## CdTe (cadmium telluride), complex formed by an In atom occupying a Cd lattice site and a vacancy on the Te sublattice, charge -1, atom: Te with 3 Cd at 2.80 to 2.83 Å and 1 In at 3.10 Å, 3.1 Å from the defect
PBEsol ΔSCF on r2SCAN geometries results
remark: such values missed their lab check, which had only other elements
Te 3d binding energy shift with respect to the pristine bulk: -0.45 eV